Calculated properties

At the DFT (r2SCAN) level, amorphous Ti₄₇N₃₃O₂₀ with one Ti atom replaced by W (averaged over sites) (remark: not checked against measurements; a learned potential made the glass; sites were chosen for an easy hop of the host's atom) shows an E_bind to an adjacent Ti vacancy (> 0 for attraction) of 0.07 eV.
According to binary-encounter-Bethe (BEB) theory on Hartree-Fock orbitals with an ωB97M-V threshold, gaseous VCl3(SMe) (name: trichloro(methanethiolato)vanadium) (remark: not checked against measurements; Hartree-Fock's electronic state may differ from DFT's) has a peak electron-impact TICS of 17.9 Å² and an electron ionization (EI) cross-section peak energy of 73 eV.
At the LAK ΔSCF on r2SCAN geometries level, an O atom (bonded to 2 Ti at 1.99 to 2.14 Å and 2 Zr at 2.17 to 2.23 Å; 1.8 Å into the monoclinic ZrO2(010) from the electrode's outer plane) in a stack of monoclinic ZrO₂(010) sandwiched between TiN(001) electrodes with an excess of 5.5 O atoms/nm² (remark: atoms' shifts narrowly missed their lab check; one small model of the interface; the oxide's binding energies are probably too high) shows an O 1s core-electron binding energy (CEBE) from the Fermi level, with one-line calibration to experiment of 530.16 eV.
According to DFT (r2SCAN), an O atom (bonded to 1 In, 2 Ga and 1 Zn; 3.59 Å from the defect) at an O vacancy (charge 0; the missing O was bonded to 1 In, 1 Ga and 1 Zn; nearest metals Zn at 1.7 Å, In at 2.0 Å, Ga at 2.6 Å, Zn at 3.2 Å and Ga at 3.6 Å) in amorphous In-Ga-Zn oxide (In:Ga:Zn = 1:3:2) (remark: not checked against measurements; a learned potential made the glass; with the core hole its sign may differ) has an initial-state contribution to the O 1s binding energy shift from the average over O atoms in the defect-free film of 0.15 eV and a defect-induced initial-state shift in the O 1s binding energy of the same atom of 0.10 eV.
At the LAK on r2SCAN geometries level, ZnO (P63mc) with Sn on 2.08% of the Zn sites (8.8×10²⁰ cm⁻³) (periodic array of neutral dopants, at the undoped r2SCAN lattice, no spin-orbit coupling) (remark: not checked against measurements; the conduction band edge is ill-defined) shows an energy of the lowest split conduction-band-edge level in the doped crystal relative to the undoped edge of -0.357 eV, a Bloch spectral weight of the lowest-lying level of the split CB edge of 82 %, a dopant-induced shift of the second-lowest CBM sublevel of 1.096 eV and a spectral weight of the second-lowest level of the split conduction band edge of 17 %.
According to r2SCAN+rVV10, bis(ethylcyclopentadienyl)ruthenium adsorbed on a full inhibitor layer of benzotriazole (bound by benzotriazole → C6H4N3* + ½ H2; 4.7 per nm²) on clean Cu(111) (1.48 nm² of surface per supercell) (remark: not checked against measurements) has an adsorption energy for molecular (undissociated) adsorption, negative if favourable of -0.62 eV.
At the scalar-relativistic LDA level, an isolated neutral Ar–Kr atom pair (lowest electronic state found, relative to the separated-atom limit) (remark: the same calculation in r2SCAN missed its lab check on noble gases' repulsion below 80 eV) shows an interatomic potential at 1.1 Å of 91.04 eV, an interatomic potential at 1.2 Å of 62.96 eV, an interatomic potential at 1.3 Å of 45.28 eV, an interatomic potential at 1.4 Å of 33.92 eV, an interatomic potential at 1.5 Å of 25.54 eV and an interatomic potential at 1.6 Å of 18.97 eV.
At the LAK on r2SCAN geometries level, an In atom (bonded to 5 O at 2.05 to 2.32 Å) in amorphous multicomponent oxide with In, Ga and Zn cations in a mole ratio of 2:2:1 (sample 4, generated by quenching, no defect introduced) (remark: such values missed their lab check, which had only other elements; a learned potential made the glass) shows a ¹¹⁵In quadrupolar coupling constant C_Q of -278 MHz.
According to rev-vdW-DF2, the hexagonal MoSi₂(101̄1) surface reaction Si₃H₈(ad) + Cl(ad) → SiH₃SiH₂SiH₂(ad) + HCl(ad) (Si termination) (remark: not checked against measurements; a bond is so stretched that an adsorbate may be little more than its pieces) has an energy change of the surface reaction, each species adsorbed on its own of 0.28 eV.
At the HSE06-D3(BJ)//r2SCAN+rVV10 level, the reaction Hf(HCOO)* + F* + HCOOH(g) → Hf(HCOO)2* + HF(g) at a top Hf atom (originally bonded to already come out onto the surface, 6.3 Å from its site, and has 6 F) on surface-fluorinated monoclinic HfO₂(1̄11) (F coverage: 18.3 atoms/nm²) (1.31 nm² cell of a rebuilt version of the surface) (remark: not checked against measurements; the surface has many rebuilt forms, and lower ones may exist; the surface is metastable, as it has a lower form) shows a ΔE_uptake of the ligand of -0.64 eV.
According to LAK on r2SCAN geometries, an O atom (neighbours Zn at 1.97 Å (which has 4 O), In at 2.02 Å (4 O), In at 2.23 Å (6 O), In at 2.48 Å (6 O); 2.42 Å from the defect) at an O vacancy (charge +1; the missing O was bonded to 2 In and 2 Zn; nearest metals Zn at 1.8 Å, Zn at 1.9 Å, In at 2.0 Å, In at 2.4 Å and Ga at 3.7 Å) in amorphous multicomponent oxide with In, Ga and Zn cations in a mole ratio of 2:1:1 (remark: a learned potential made the glass; it may ionize in a larger cell; this form is never the stable one in HSE06) has a local s spin magnetization inside the PAW sphere of 0.005 electrons and a spin-up minus spin-down p occupancy of the atom's PAW sphere of 0.046 electrons.
At the HSE06 at r2SCAN's lattice level, a N interstitial in GaN (Cs-symmetric defect, net charge -1) shows a N–N bond length at the defect of 1.437 Å.
At the DFT (r2SCAN) level, F occupying the oxygen site in a-InGaZnO₄ (at an O site originally bonded to Ga at 1.93 Å, Zn at 1.95 Å, Ga at 1.97 Å, Fermi level at the conduction band minimum, against ½F2 and ½O2) (remark: a learned potential made the glass; not checked against measurements; one site in one model) shows an E_form, charge state +1 of -1.84 eV.
At the rev-vdW-DF2//r2SCAN+rVV10 level, the reaction O-H* + SiMe2(C2H4CF3)(NMe2) → O-SiMe2(C2H4CF3)* + HNMe2 (SiMe2(C2H4CF3)(NMe2) = (dimethylamino)dimethyl(3,3,3-trifluoropropyl)silane) on amorphous Al₂O₃ with 7.2 OH per 100 Å² of surface (1.11 nm² of surface per supercell) (remark: r2SCAN+rVV10 missed its lab check on barriers; a higher saddle may lie on the way; one patch of a glass that a learned potential made; the saddle covers only part of the step; the slab has a lower form) shows an activation barrier relative to the adsorbed state of 0.75 eV and a saddle-point energy relative to the isolated reactants of -0.47 eV.
At the rev-vdW-DF2 level, Br loss from SiBr₂Cl* to give SiBrCl* and Br* on the Si-terminated (210) facet of TiSi (axis convention b < c < a) (remark: not checked against measurements) shows an energy change of the surface reaction, each species adsorbed on its own of -0.15 eV.
At the r2SCAN+rVV10 level, monoclinic (P21/c) HfO2 with Gd on 6.25% of the cation sites and F on 3.12% of the anion sites (stress-free, one quasi-random Hf30Gd2O62F2 cell) shows an ECN of F of 2.8 and a mean bond length of fluorine atoms of 2.204 Å.
According to rev-vdW-DF2, an ordered monolayer of the phosphonic acid C12H11O3P (R-PO(OH)2 → RPO3H* + ½ H2, R = biphenyl-4-yl) on bare Ru(0001) (3.17 molecules per nm², 1 per cell) has an average number of molecule–surface bonds of 2 per molecule and an average adsorbate–substrate bond length d(O–Ru) of 2.13 Å.
At the DD-PBE0 on r2SCAN geometries level, amorphous Si₂N₂O with one added Sb atom (q = +1, E_F = E_g/2 above the VBM, average of the lowest-energy sites of all cells) (remark: not checked against measurements; a learned potential made the glass; the guest binds to a flaw of the glass in some cells) shows a solution energy (atomic Sb reference) of 0.22 eV.
At the B2GP-PLYP-D3(BJ)//ωB97X-D3(BJ) level, the gas-phase dissociative ionization e⁻ + Ru(cod)(CO)3 → Ru(CO)3 + cod⁺ + 2 e⁻ (cod: 1,5-cyclooctadiene) (remark: not checked against measurements) shows a thermodynamic threshold energy at 0 K of 11.26 eV.
At the ωB97M-V//ωB97X-D3(BJ) level, the gas-phase dissociative ionization e⁻ + C3F6 → CF3CCF2⁺ (rearranged) + F + 2 e⁻ (parent molecule: hexafluoropropene) shows a thermodynamic threshold energy at 0 K of 12.78 eV.
At the DFT (r2SCAN) level, an O atom (bonded to 2 In and 2 Zn at 1.98 to 2.36 Å) in amorphous ternary oxide containing indium and zinc in a mole ratio of 1 to 2 (sample 1, generated by quenching, no defect introduced) (remark: such values missed their lab check; a learned potential made the glass) shows a C_Q(¹⁷O) of 2.15 MHz and a quadrupole asymmetry parameter η of 0.38.
According to hybrid DFT (HSE06), the Au interstitial in beta-Si₃N₄ in #176 (μ_tot(q = -2) = 1 μB, μ_tot(q = -3) = 0 μB) (remark: one charge is never the lowest (negative U)) has a trap level E_t − E_v (3−/2−) of 5.02 eV and a trap depth E_c − E_t (3−/2−) of 0.75 eV.
According to HSE06 ΔSCF on r2SCAN+rVV10 geometries, a surface Hf atom (bonded to H and 6 O; 1.3 Å below the adsorbate-free surface's top heavy atom) beside reacted SiH3(NiPr2) (split into C6H16NSi (on O) and H (on Hf)) on clean monoclinic HfO₂(1̄11) slab (areal coverage of 0.76 per square nanometer) (remark: its lab check passed, but had no case like this; its calibration, in a metal, may not carry over; other products may be lower; less sure for a transition metal in a compound) has a Hf 4f7/2 core-electron binding energy (CEBE) from the adsorbate-free substrate's vacuum level on a scale anchored to one measured line of 21.25 eV.
According to r2SCAN + harmonic transition-state theory, a single H atom inserted into amorphous Ti₃₇Al₂₇C₃₆ (avg. over cells, w/o tunneling) (remark: not checked against measurements; for H in metallic glasses such barriers are mostly above the measured ones; a learned potential made the glass; may be off by several orders of magnitude) has a decadic logarithm of the 25 °C diffusion constant in m²/s of -23.5, a decadic logarithm of the 100 °C diffusion constant in m²/s of -20.0 and a decadic logarithm of the 400 °C diffusion constant in m²/s of -13.9.